{"compound": "PtCl2(CO)2 adsorbed on Si-terminated PtSi(011) (axes b < a < c) precovered with 3.8 N(CH3)2 per nm²", "system": "1.58 nm² cell", "method": "optB88-vdW//rev-vdW-DF2", "remark": "the same calculation in rev-vdW-DF2 missed its lab check on clean surfaces; an adsorbed state may be short-lived; it may split as it lands; a pose with a barely broken bond is lower; it binds differently on the clean surface", "shift in adsorption energy vs. the clean surface (positive if weaker) [eV]": 0.76}
{"compound": "monoclinic ZrO₂", "space_group": "P2₁/c", "system": "substitutional indium impurity at the zirconium site, charge 0, spin 1/2, about C1 symmetry, nucleus: Zr with 7 O at 2.06 to 2.28 Å, 2.13 Å from the atom with the most spin", "method": "HSE", "remark": "a lower, rearranged state exists", "quadrupolar coupling constant of ⁹¹Zr [MHz]": -20.4, "EFG asymmetry parameter η": 0.88, "spin density integrated over the atom's Voronoi cell [electrons]": -0.008, "site-projected net spin of s character (PAW sphere) [electrons]": -0.002, "PAW-sphere p spin population of the atom [electrons]": -0.001, "d contribution to the site's PAW-sphere spin magnetisation [electrons]": -0.007}
{"compound": "diamond cubic Si", "system": "bismuth-tellurium pair (Bi_Si–Te_Si), net spin 0 μB at charge +1 and 1 μB at charge 0", "method": "HISS", "remark": "it has rearranged away from the named sites; depends on the cell's size; such values missed their lab check", "E_rel (q = +1, from the q = 0 geometry) [eV]": 0.04, "Huang–Rhys factor on the q = +1 potential energy surface, starting from the q = 0 structure": 1.5, "effective phonon energy ħΩ in charge state +1, along the +1/0 configuration coordinate [meV]": 24, "E_rel (q = 0, from the q = +1 geometry) [eV]": 0.03, "Huang–Rhys factor on the q = 0 potential energy surface, starting from the q = +1 structure": 1.4, "effective phonon energy ħΩ in charge state 0, along the +1/0 configuration coordinate [meV]": 22}
{"compound": "pristine palladium (111) substrate", "system": "surface Pd atom (bonded to H and 9 Pd; 0.1 Å above the adsorbate-free surface's top heavy atom; one of 2 alike) beside reacted SiHCl3 (split into Cl3Si (on Pd) and H (on Pd)), coverage 0.95 per nm²", "method": "RPBE ΔSCF on r²SCAN+rVV10 geometries", "remark": "its lab check passed, but had no case like this; other products may be lower", "BE(Pd 3d5/2) relative to the Fermi edge with single-line experimental calibration [eV]": 335.06, "Pd 3d5/2 BE shift from the substrate signal [eV]": -0.03}
{"compound": "amorphous In-Ga-Zn oxide (In:Ga:Zn = 1:4:1)", "system": "O atom (bonded to 3 Ga; 3.82 Å from the defect) at an O vacancy holding one H (charge +1; as H on metal; the missing O was bonded to 2 Ga and 1 Zn; nearest metals Ga at 1.7 Å, Ga at 2.2 Å, Zn at 2.7 Å, Ga at 2.9 Å and Ga at 3.5 Å)", "method": "HSE06 on r²SCAN geometries", "remark": "such values missed their lab check; a learned potential made the glass", "oxygen-17 quadrupolar coupling C_Q [MHz]": 5.95}
{"compound": "fcc Ni", "system": "diffusion of nickel-site molybdenum via nickel vacancies, path: the lowest for long-range travel", "method": "RPBE", "remark": "a rival form or path lies close; this method missed its lab check", "lowest principal component of the activation elastic dipole tensor, transition state minus the orientation average of the ground state (positive if the crystal expands) [eV]": -5.0, "intermediate principal component of the activation elastic dipole, saddle point minus orientation-averaged ground state (positive if it expands the crystal) [eV]": -1.2, "largest eigenvalue of ΔP_ij = P_ij(saddle) − ⟨P_ij(ground state)⟩ averaged over orientations (positive for lattice expansion) [eV]": 4.7}
{"compound": "the aqueous reaction H2O + Ti(OH)3(NHTiF3) → Ti(OH)3(NH2) + TiF3(OH)", "system": "undissociated molecules at 1 mol/L in pure water, no explicit solvent", "method": "ωB97M-V/C-PCM//B3LYP-D4", "remark": "checked against only a few measurements", "Δ_rG(25 °C) [kJ mol⁻¹]": -77.6}
{"compound": "wurtzite GaN", "space_group": "P6₃mc", "system": "interstitial rhodium atom, charge 0, spin 1/2, about C1 symmetry, nucleus: Ga with 4 N at 1.85 to 1.95 Å, 3.52 Å from the atom with the most spin", "method": "r²SCAN on HSE06 geometries", "remark": "the isotropic part lacks core polarization; in a test radical the isotropic part was over 25% off the all-electron value", "Fermi contact term for ⁶⁹Ga [MHz]": 52.1, "dipolar hyperfine coupling T(⁶⁹Ga) (A∥ = A_iso + 2T) [MHz]": 6.52}
{"compound": "amorphous In-Ga-Zn oxide (In:Ga:Zn = 2:3:1)", "system": "In atom (neighbours O at 2.07, 2.09, 2.09, 2.16 and 2.59 Å; nearest metal Ga at 3.04 Å; 1.97 Å from the defect) at an O vacancy (charge +1; the missing O was bonded to 1 In and 2 Ga; nearest metals Ga at 1.8 Å, In at 2.0 Å, Ga at 2.2 Å, Zn at 3.0 Å and In at 3.2 Å)", "method": "LAK on r²SCAN geometries", "remark": "not checked against measurements; a learned potential made the glass; the isotropic part lacks core polarization; this form is never the stable one in HSE06", "isotropic hyperfine interaction with the indium-115 nucleus [MHz]": 700, "principal ¹¹⁵In hyperfine coupling constant of least magnitude [MHz]": 651, "¹¹⁵In hyperfine coupling tensor principal component (intermediate in magnitude) [MHz]": 657, "principal value of A(¹¹⁵In) with the largest magnitude [MHz]": 792}
{"compound": "amorphous InGaZnO₄ with a low mass density of 5.24 g cm⁻³", "system": "In atom (bonded to 6 O; 2.91 Å from the defect) at an O vacancy with one H 2.4 Å away (charge -1; as H on metal; the missing O was bonded to 1 Ga and 2 Zn; the metals nearest to the vacant site are Zn at 1.5 Å, Ga at 1.6 Å, Zn at 1.6 Å, Zn at 3.5 Å and Ga at 3.6 Å)", "method": "r²SCAN", "remark": "such values missed their lab check, which had only other elements; a learned potential made the glass; metals trap two of the electrons, and in HSE06 such forms are almost never as stable as charge +1", "nuclear quadrupole interaction constant C_Q(¹¹⁵In) [MHz]": 204, "EFG asymmetry parameter η": 0.84}
{"compound": "GaN, layered hexagonal, buckling suppressed by constraint, cation-site dopants Zn (16.7%) and Zr (16.7%)", "system": "clamped to the wurtzite phase's (0001) plane at -2% biaxial strain, one quasi-random Ga32Zn8Zr8N48 cell", "method": "r²SCAN+rVV10", "remark": "not checked against measurements", "energy relative to the wurtzite film [meV per formula unit]": 460.5}
{"compound": "bare monoclinic HfO2(001)", "system": "ordered monolayer of the thiol C7H8S (R-SH → RS* + H*, R = benzyl, H* on a surface anion)", "method": "optB88-vdW on rev-vdW-DF2 geometries", "remark": "not checked against measurements; the surface may rebuild to a lower form; a small difference, which magnifies errors; at one density or more, includes a rearrangement of the surface", "incremental reaction energy per added molecule (2.53 → 3.79 nm⁻², negative if exothermic) [eV]": -1.7}
{"compound": "bilayer of SnSSe (S-Sn-Se from the bottom) on SnSSe (Se-Sn-S from the bottom) in AcB BcA stacking", "system": "sites lettered from the bottom, anions in capitals", "method": "DFT-LDA", "remark": "not checked against measurements", "energy relative to AcB CaB stacking [meV per unit cell]": 93.64, "interlayer gap Δz between the interfacial atomic planes [Å]": 3.652}
{"compound": "amorphous indium gallium zinc oxide with an atomic ratio of In:Ga:Zn = 1:1:4", "system": "O atom (bonded to 1 In and 2 Ga; 2.96 Å from the defect) at an O vacancy holding one H (charge -1; as H on metal; the missing O was bonded to 1 Ga and 2 Zn; nearest metals Zn at 1.4 Å, Ga at 1.8 Å, Zn at 2.0 Å, Zn at 3.4 Å and In at 3.6 Å)", "method": "r²SCAN", "remark": "such values missed their lab check; a learned potential made the glass; it may ionize in a larger cell; metals trap two of the electrons, and in HSE06 such forms are almost never as stable as charge +1", "oxygen-17 quadrupolar coupling C_Q [MHz]": 5.18, "EFG asymmetry parameter η": 0.70}
{"compound": "HfZrO4", "space_group": "Pc", "system": "Sc on Hf's site next to Sr on Hf's site, an ordered alloy, in its lowest form at each charge", "method": "HSE", "remark": "the pair may not be bound; not checked against measurements", "P_min (q = -3, E_F at VBM), lowest principal value of the elastic dipole tensor P_ij (P > 0 for expansion) [eV]": 13.5, "elastic dipole P_mid (intermediate eigenvalue, positive for outward expansion of the crystal), charge -3, E_F = VBM [eV]": 24.2, "maximum eigenvalue of the elastic dipole tensor P_ij for q = -3 and E_F = E_VBM (positive = expansive) [eV]": 30.6}
{"compound": "GaAlSb2", "space_group": "P-4m2", "system": "Ti on Al's site, an ordered alloy", "method": "DD-RSH-CAM", "nearest-neighbour Ti–Sb distance, charge state 0 [Å]": 2.74, "Ti off-site displacement, q = 0 [Å]": 0.04, "nearest-neighbour Ti–Sb distance, charge state -1 [Å]": 2.76, "Ti off-site displacement, q = -1 [Å]": 0.02}
{"compound": "(101) surface of α-cristobalite SiO₂ with 4.9 Q³ silanols/nm²", "system": "band of the Si-O stretch of OH bonded to Si (mixed with the motion of the slab's own bonds; the lower in wavenumber of 2 such; 2 modes per cell) at the reacting site after the step O-H* + SiMe3(NEt2) → O-SiMe2(NEt2)* + CH4, 1.6 nm² cell", "method": "r²SCAN+rVV10", "remark": "such values missed their lab check in r2SCAN+rVV10; the product may have lower forms", "harmonic vibrational frequency (intensity-weighted average) [1/cm]": 909, "harmonic frequency ω of the deuterated analog (D for H) [1/cm]": 865}
{"compound": "Al on Si's site with added H near the interface of nitrided SiO2 on 4H-SiC(11-20)", "system": "2.1 Å into the 4H-SiC from interface 1", "method": "r²SCAN", "remark": "one site in one model; the passivant doesn't stay bonded at the defect; its depth differs with its charge; not checked against measurements", "dissociation energy for release of a free H atom, defect charge q = -1 in both initial and final states [eV]": -0.14}
{"compound": "bare rutile TiO2(110)", "system": "ordered monolayer of the phosphonic acid C18H39O3P (R-PO(OH)2 → RPO3H* + H*, R = octadecyl, H* on a surface anion), 3.49 molecules per nm², 2 per cell", "method": "rev-vdW-DF2", "remark": "sensitive to the slab's thickness; protons moved, so the layer isn't quite the equation's product", "count of tail torsion angles in the gauche state [per cell]": 0, "average number of bonds to the surface [per molecule]": 1.5, "average O–Ti bond length (molecule–surface) [Å]": 2.07}
{"compound": "substitutional F on the O site in amorphous In-Zn-O (In:Zn = 5:1)", "system": "mean over sites", "method": "HSE", "remark": "a learned potential made the glass; not checked against measurements; a lower hop is often missed; one hop doesn't show how mobile it is; the sites that gave a value needn't be typical", "minimum E_a for a single F hop (q = +1) [eV]": 1.54}
{"compound": "acidic hydrolytic cleavage of the Sc-O bond joining Sc(OH)₂(H₂O) and OSi(OH)₃ by H₃O⁺ in aqueous solution, as a cluster model of scandium silicate", "system": "3 further explicit waters, etchant at 1 mol/L, hydrolysis", "method": "PBE0-D3(BJ)/SMD//B3LYP-D4", "remark": "this method missed its lab check; includes the metal's uptake of water; the metal may hold too few waters; forms with a further bridge, which can be much lower, were left out", "Gibbs free energy of association of the separated reactants into the reactant complex at 25 °C [kJ mol⁻¹]": -68.6, "ΔG(separated reactants → TS) at 25 °C for Sc–O rupture [kJ mol⁻¹]": -20.4, "free energy of the product complex with respect to the isolated reactants at 25 °C [kJ mol⁻¹]": -53.6}
{"compound": "Re atom occupying an Zr site in amorphous Ni₅₀Zr₅₀", "system": "mean over sites", "method": "r²SCAN", "remark": "not checked against measurements; a learned potential made the glass; only 2 sites gave a value", "E_sub (vs. bulk Re and bulk Zr) [eV]": 0.61}
{"compound": "Si₃H₈ on EtCp-precovered (1.9 nm⁻²) Ni/Si-terminated NiSi(111)", "system": "1.54 nm² cell", "method": "optB88-vdW//rev-vdW-DF2", "remark": "the same calculation in rev-vdW-DF2 missed its lab check on clean surfaces", "adsorption energy ΔE_ads (exothermic negative) [eV]": -0.63}
{"compound": "Mo substituting for Al near the interface of amorphous Al₂O₃ on single-layer MoS₂", "system": "5.0 Å into the amorphous Al2O3 from interface 1, at a site bonded to 4 O", "method": "r²SCAN+rVV10", "remark": "one site in one model; includes a wider rearrangement of the stack; not converged with the cell's size; the same calculation in HSE06 missed its lab check", "trap energy above the valence band of 1L MoS₂, +2/+1 transition [eV]": 1.15}